Compound	Space group	Theory	Average volume per atom [Å³ per atom]
ordered GaP0.2As0.8	Cm, #8	GFN1-xTB (tight binding)	23.7
SrMn2Sb2O7	R32, #155	PBE+U	18.2